Task: estimate the r2SCAN+SOC result for a two-dimensional (2D) nanosheet of Mo1 S10 Ta2 W2 (Cm, #8) (1L nanosheet).
Answer: ionization potential (IP) 5.93 eV

Q: What does MS0 give for the (001) surface of SnGe5 (P21/m) (10.1 Å film, hydrogen-capped)?
A: The ionization potential (IP) is 4.59 eV.

Task: estimate the r²SCAN result for Fe1 O5 Ti2 (001) (Cmcm, #63) (film 5.0 angstroms in thickness).
Answer: ionization potential (IP) 3.86 eV

Task: estimate the r²SCAN result for the (010) surface of Ca3Ga2Ge4 (C2/m) (4.1 Å film).
Answer: ionization potential (IP) 3.78 eV

Task: estimate the r²SCAN result for the (010) surface of K2Ni3S4 (Fddd) (5.0 Å film).
Answer: ionization potential (IP) 3.65 eV

Task: estimate the r²SCAN result for Cl1 Gd1 O3 Se1 (010) (Pnma, #62) (film 10.5 angstroms in thickness).
Answer: ionization potential (IP) 7.42 eV

Task: estimate the HSE result for the (11-20) surface of K4CdBi2 (R-3m) (12.2 Å film).
Answer: ionization potential (IP) 3.27 eV

Q: What does HISS+SOC give for O7 Sr2 V2 (110) (C2/m, #12) (film 11.8 angstroms in thickness)?
A: The ionization potential (IP) is 7.81 eV.

Task: estimate the HISS result for Ge2 Nb1 O6 Y1 (010) (Amm2, #38) (film 6.2 angstroms in thickness).
Answer: ionization potential (IP) 7.42 eV

Q: What does r2SCAN+D3(BJ) give for Hg3 Te5 Zn2 (100) (C2, #5) (film 10.0 angstroms in thickness)?
A: The ionization potential (IP) is 5.48 eV.

Task: estimate the mTASK result for a two-dimensional (2D) nanosheet of In1 Se3 Y1 (R3m, #160) (1L nanosheet) (remark: doubtful).
Answer: ionization potential (IP) 5.10 eV

Task: estimate the LDA result for a sheet of LaH2Cl (R-3m) (1 layer).
Answer: ionization potential (IP) 6.23 eV

Task: estimate the optB88-vdW result for Al4 N3 P1 (11$\bar{2}$0) (P3m1, #156) (film 8.2 angstroms in thickness).
Answer: ionization potential (IP) 4.72 eV

Q: What does r2SCAN+D4 give for Se2 Te1 Zn3 (010) (Cc, #9) (film 12.3 angstroms in thickness)?
A: The ionization potential (IP) is 5.73 eV.

Q: What does r²SCAN give for LuCoO$_3$ perovskite (100) (film 10.8 angstroms in thickness)?
A: The ionization potential (IP) is 5.44 eV.

Task: estimate the GGA-PBEsol result for Al2 N1 P1 (110) (Pmc2$_1$, #26) (film 6.0 angstroms in thickness).
Answer: ionization potential (IP) 5.63 eV

Q: What does r²SCAN give for a two-dimensional (2D) nanosheet of In1 Si1 Te3?
A: The ionization potential (IP) is 5.51 eV.

Task: estimate the r2SCAN+SOC result for the (110) surface of antifluorite Rb2O (Fm-3m) (19.0 Å film).
Answer: ionization potential (IP) 2.17 eV

Q: What does HSE give for the (110) surface of AlBiS2 (P2/c) (9.6 Å film)?
A: The ionization potential (IP) is 5.52 eV.

Task: estimate the HSE06+D3 result for a two-dimensional (2D) nanosheet of S3 Se1 Sn1 Zr1 (Pmn2$_1$, #31) (3 layers thick) (remark: doubtful).
Answer: ionization potential (IP) 6.83 eV

Task: estimate the r²SCAN result for Ag1 Al1 Cd2 S4 (100) (I$\bar{4}$2m, #121) (film 5.7 angstroms in thickness).
Answer: ionization potential (IP) 6.39 eV

Q: What does HSE give for Bi2 Cs1 Rb1 S4 (100) (C2, #5) (film 15.7 angstroms in thickness)?
A: The ionization potential (IP) is 4.94 eV.

Q: What does HISS give for Br6 K2 V1 (001) (C2/m, #12) (film 11.8 angstroms in thickness) (remark: doubtful: this k-mesh is coarse for a metal)?
A: The ionization potential (IP) is 7.36 eV.

Q: What does mBEEF give for Mg2 P2 Sr1 (11$\bar{2}$0) (P$\bar{3}$m1, #164) (film 6.4 angstroms in thickness)?
A: The ionization potential (IP) is 4.42 eV.